Computed values

[rev-vdW-DF2] (101) surface of α-cristobalite SiO2 with 4.9 Q³ silanols/nm², band of the Si-O stretch of OH bonded to Si (mixed with the bend of OH bonded to Si; motion of the slab's own bonds; 8 modes per cell) at the reacting site before the step O-H* + SiMe3Cl → O-SiMe2Cl* + CH4, slab model with a cell area of 1.6 nm²: average bond length for the stretching mode = 1.644 Å
[DFT-PBEsol] Si(100)-(2×1) surface made up of H–Si–Si–NH2 dimers with all NH2 groups on one side of the row, band of the symmetric N-H stretch of NH2 bonded to Hf and Si (one mode per cell) at the reacting site after the step N-H* + Hf(NEtMe)4 → N-Hf(NEtMe)3* + HNEtMe, slab model with a cell area of 1.2 nm² (remark: the product may have lower forms): average bond length for the stretching mode = 1.031 Å
[r2SCAN+rVV10] β-Si3N4(0001) with 6.0 NH2 and 6.0 NH per nm², band of the Mo-N stretch of N bonded to Mo and Si (mixed with the Si-N stretch of N bonded to Mo and Si; twist of NH2 bonded to two Si; one mode per cell) at the reacting site after the step N-MoF5* + NH3 → N-MoF4(NH2)* + HF (earlier: MoF6 binds at N-H and loses F as HF; one surface proton had also moved), 1.5 nm² cell (remark: the product may have lower forms): average bond length for the stretching mode = 1.767 Å, Cartesian interatomic force constant along the bond = 31.9 eV/Å², contribution of the assigned motion to the band = 37 %
[r2SCAN+rVV10] amorphous InGaZnO4 surface model (OH coverage = 6.9 nm⁻²), band of the Ga-O stretch of O bonded to Ga and Ti (mixed with the Ti-O stretch of OH bonded to Ga and Ti; Ti-Cl stretch of Cl bonded to Ti; one mode per cell) at the reacting site after the step O-H* + TiCl4 → O-TiCl3* + HCl, slab model with a cell area of 1.2 nm² (remark: one small patch, and a learned potential made the glass; the product may have lower forms): average bond length for the stretching mode = 1.882 Å, Cartesian interatomic force constant along the bond = 8.7 eV/Å², contribution of the assigned motion to the band = 51 %
[rev-vdW-DF2] Ge(100)-(2×1) surface made up of H–Ge–Ge–SH dimers with all SH groups on one side of the row, band of the symmetric C-H stretch of CH3 bonded to N (6 modes per cell) at the reacting site after the step S-H* + Hf(NMe2)4 → S-Hf(NMe2)3* + HNMe2, slab model with a cell area of 1.3 nm² (remark: the product may have lower forms): average bond length for the stretching mode = 1.109 Å
[r2SCAN+rVV10] hydroxylated (-111) face of monoclinic-phase HfO2 with singly coordinated OH at 2.3 nm⁻² and bridging OH at 2.3 nm⁻², band of the antisymmetric C-H stretch of CH2 bonded to two C (one mode per cell) at the reacting site after the step O-H* + Ru(EtCp)(dmpd) → O-Ru(EtCp)* + Hdmpd (dmpd = 2,4-dimethylpentadienyl), slab model with a cell area of 1.3 nm² (remark: the product may have lower forms): average bond length for the stretching mode = 1.096 Å, Cartesian interatomic force constant along the bond = 29.0 eV/Å²
[r2SCAN+rVV10] OH-terminated α-Al2O3(0001) with 15.3 bridging OH nm⁻², band of the C-C stretch of CH bonded to two C and Ru (mixed with the bend of CH bonded to two C and Ru; C-C stretch of CH2 bonded to two C; the higher in wavenumber of 2 such; one mode per cell) at the reacting site after the step O-H* + Ru(EtCp)2 → O-Ru(EtCp)* + EtCpH, slab model with a cell area of 1.4 nm² (remark: the product may have lower forms): average bond length for the stretching mode = 1.439 Å, Cartesian interatomic force constant along the bond = 26.4 eV/Å², contribution of the assigned motion to the band = 37 %
[r2SCAN+rVV10] clean Ru(0001), band of the symmetric Ru-C stretch of CH bonded to two C and Ru (one mode per cell) at the reacting site after the step RuCp2 → C10H9Ru* + H* (RuCp2 dissociates at a C-H bond of a ring), slab model with a cell area of 1.0 nm² (remark: the product may have lower forms): average bond length for the stretching mode = 2.188 Å, Cartesian interatomic force constant along the bond = 5.9 eV/Å², contribution of the assigned motion to the band = 59 %